Simulation summary

## bare (0001)-oriented cobalt surface, surface Co atom (bonded to 9 Co, and to Si of the adsorbate; 0.1 Å below the adsorbate-free surface's top heavy atom) beside reacted SiCl4 (split into Cl2Si (on Co) and 2 × Cl (on Co)), 1.19 nm⁻² coverage
PBEsol ΔSCF on r2SCAN+rVV10 geometries results
remark: its lab check passed, but had no case like this; other products may be lower; about the mean of a spin-split line
core-level Co 2p3/2 binding-energy shift (relative to the substrate's own line): 0.00 eV

## pristine CoSi2(111) terminated by a complete Si–Co–Si triple layer, surface Co atom (bonded to 7 Si, and to Si of the adsorbate; 0.4 Å below the adsorbate-free surface's top heavy atom) beside reacted SiHMe3 (split into C3H9Si (on Co) and H (on Co and Si)), 0.91 nm⁻² coverage
PBEsol ΔSCF on r2SCAN+rVV10 geometries results
remark: its lab check passed, but had no case like this; other products may be lower
core-level Co 2p3/2 binding-energy shift (relative to the substrate's own line): -0.05 eV

## gaseous dicobalt octacarbonyl (Co2(CO)8), Co atom (bonded to 5 C and Co; one of 2 alike), isolated molecule
HSE06 ΔSCF on r2SCAN+rVV10 geometries results
remark: less sure for a transition metal in a compound
core-level Co 2p3/2 binding-energy shift (relative to Co bonded to 7 C in gaseous CoCp(CO)2): 0.60 eV

## bare (0001)-oriented ruthenium surface, Co atom (in C6H5CoO; bonded to 6 C, and to 3 Ru of the surface) of reacted CoCp(CO)2 (split into C6H5CoO (on Ru) and CO (on Ru)), 0.99 nm⁻² coverage
RPBE ΔSCF on r2SCAN+rVV10 geometries results
remark: not checked against measurements; other products may be lower; less sure for a transition metal in a compound
core-level Co 2p3/2 binding-energy shift (relative to Co bonded to 7 C in gaseous CoCp(CO)2, after adding the adsorbate-free surface's work function): -2.69 eV

## pristine RuAl(110), Co atom (in C10H9Co2O4; bonded to 4 C and Co, and to 2 Al and 2 Ru of the surface) of reacted dicobalt hexacarbonyl tert-butylacetylene (split into C10H9Co2O4 (on Al and Ru), 2 × CO (on Ru) and H (on Ru)), 1.00 nm⁻² coverage
RPBE ΔSCF on r2SCAN+rVV10 geometries results
remark: not checked against measurements; other products may be lower; less sure for a transition metal in a compound
core-level Co 2p3/2 binding-energy shift (relative to Co bonded to 5 C and Co in gaseous CCTBA, after adding the adsorbate-free surface's work function): -3.10 eV

## amorphous Al2O3 with 7.2 F per nm², Co atom (bonded to 7 C) of intact adsorbed CoCp(CO)2, coverage 0.90 per nm²
PBEsol ΔSCF on r2SCAN+rVV10 geometries results
remark: not checked against measurements; one small patch, and a learned potential made the glass; the surface is metastable, as it has a lower form; a bond of the surface opens; less sure for a transition metal in a compound
core-level Co 2p3/2 binding-energy shift (relative to Co bonded to 7 C in gaseous CoCp(CO)2): 0.74 eV